First-principles data

Y$_{4}$Ni$_{6}$TlInGe$_{8}$ in I$\bar{4}$2m, #121
functional: SG4
remark: doubtful: it includes the strain energy of another functional's geometry
energy of mixing from Y2Ni3TlGe4 and Y2Ni3InGe4 in the P-4m2 structure: 0.209 meV/atom